DFT results

| formula | symmetry | system | method | mean outward shift of the defect site's first shell of neighbours [Å] | largest shift of a host atom [Å] |
|---|---|---|---|---|---|
| PbCd2Te3 | Pmn2_1 | neutral vacancy on the Te sublattice (next to 3 Cd and 1 Pb), periodic cell with 24 atoms | DFT (PBEsol) | -0.468 | 1.155 |
| Ga8P7As | P1 | neutral As-on-P antisite (site 4 of 7), periodic cell with 32 atoms | r2SCAN meta-GGA | 0.060 | 0.066 |
| YRuIrSi2 | I-4m2 | neutral vacancy on the Y sublattice, periodic cell with 25 atoms | r2SCAN meta-GGA | 0.001 | 0.036 |
| HfPt4S2Se8 | P-3m1 | neutral Se vacancy (site 4 of 4), 45-atom cell | r2SCAN+D3(BJ) | -0.014 | 0.149 |
| Ta7Nb9 | Pm-3m | neutral Nb vacancy (next to 1 Nb and 7 Ta), 32-atom cell | r2SCAN meta-GGA | -0.142 | 0.148 |
| InGaSb2 | R3m | neutral Sb-on-Ga antisite (site 1 of 2), 32-atom cell | r2SCAN meta-GGA | 0.215 | 0.266 |
| Cd3HgZn2Se6 | Cm | neutral Se vacancy (next to 2 Cd, 1 Hg and 1 Zn), 36-atom cell | HSE06 hybrid DFT | -0.247 | 1.475 |
| Ba2SrIn2As4 | P-1 | neutral As vacancy (3-fold site), 36-atom cell | r2SCAN meta-GGA | -0.193 | 0.232 |
| Cu2GaAlO4 | Pmma | neutral Cu-on-Ga antisite, periodic cell with 32 atoms | r2SCAN meta-GGA | 0.028 | 0.035 |
| Cd3Zn5Se8 | Pmm2 | neutral Zn vacancy (site 1 of 5), 32-atom cell | r2SCAN meta-GGA | -0.093 | 0.145 |
| NiTeO4 | P-1 | neutral Te-on-Ni antisite, periodic cell with 36 atoms | r2SCAN meta-GGA | 0.071 | 0.176 |
| In8P3Sb5 | R3m | neutral vacancy on the In sublattice (site 8 of 8), periodic cell with 48 atoms | r2SCAN meta-GGA | -0.684 | 2.484 |
| FeCoPt2 | I4/mmm | neutral vacancy on the Fe sublattice, periodic cell with 32 atoms | r2SCAN meta-GGA | -0.007 | 0.044 |
| Ta6WC7 | C2/m | neutral vacancy on the W sublattice, periodic cell with 56 atoms | r2SCAN meta-GGA | 0.032 | 0.091 |
| Hf3RhCo2Al3 | P31m | neutral vacancy on the Al sublattice, periodic cell with 27 atoms | r2SCAN meta-GGA | -0.073 | 0.322 |
| SnGe7 | Imm2 | neutral Ge-on-Sn antisite, periodic cell with 32 atoms | r2SCAN meta-GGA | -0.114 | 0.145 |
| Al5P2Sb3 | Imm2 | neutral P-on-Sb antisite (site 1 of 2), 30-atom cell | r2SCAN meta-GGA | -0.208 | 0.235 |
| SrAu4Zn6 | P-6m2 | neutral vacancy on the Zn sublattice (11-fold site), periodic cell with 33 atoms | r2SCAN meta-GGA | -0.021 | 0.119 |
| Y3In3TiS8 | R-3m | neutral Ti-on-In antisite, 30-atom cell | r2SCAN meta-GGA | -0.306 | 0.381 |
| Ti3Ru2 | P4/mmm | neutral Ti-on-Ru antisite (site 2 of 2), periodic cell with 40 atoms | r2SCAN meta-GGA | 0.041 | 0.079 |
| LaY14Zr | P4/mmm | neutral Y vacancy (site 5 of 5), 32-atom cell | r2SCAN meta-GGA | -0.033 | 0.693 |
| MnCu2O5 | C2/m | neutral Cu vacancy (4-fold site), 32-atom cell | r2SCAN meta-GGA | 0.121 | 0.263 |
| Ca3Cu2Zn2P4 | P-3m1 | neutral Ca-on-Zn antisite, periodic cell with 44 atoms | r2SCAN meta-GGA | 0.159 | 0.177 |
| KSrNb2O6F | Immm | neutral vacancy on the O sublattice (site 2 of 4), periodic cell with 44 atoms | r2SCAN meta-GGA | 0.116 | 0.162 |
| orthorhombic Ga2Se3 | Imm2 | neutral vacancy on the Se sublattice (3-fold site), periodic cell with 45 atoms | r2SCAN meta-GGA | -0.365 | 0.735 |
| Y2In3Al3N8 | P-4 | neutral In-on-Al antisite (site 1 of 2), periodic cell with 32 atoms | HSE06 hybrid DFT | 0.206 | 0.212 |
| TiFeSi | Pnma | neutral vacancy on the Si sublattice, periodic cell with 24 atoms | r2SCAN meta-GGA | -0.127 | 0.382 |
| TiHfCN | P4/mmm | neutral vacancy on the C sublattice, periodic cell with 32 atoms | r2SCAN meta-GGA | 0.105 | 0.127 |
| Zr4NbN5 | R-3m | neutral vacancy on the Zr sublattice (site 2 of 2), periodic cell with 30 atoms | r2SCAN meta-GGA | 0.090 | 0.100 |
| Pt3Ni5GeSi3 | Pm | neutral Ge-on-Si antisite (next to 6 Ni and 3 Pt), periodic cell with 24 atoms | r2SCAN meta-GGA | 0.057 | 0.106 |
| SrCa3Mg4 | P4/mmm | neutral Ca-on-Sr antisite, periodic cell with 32 atoms | r2SCAN meta-GGA | -0.067 | 0.067 |
| CdZn5O6 | P31m | neutral O vacancy (site 3 of 3), 36-atom cell | r2SCAN meta-GGA | -0.143 | 0.519 |